* beta-AlCo: r2SCAN+SOC electronic density of states near the Fermi level (within about 0.4 eV) 0.462 states/eV per atom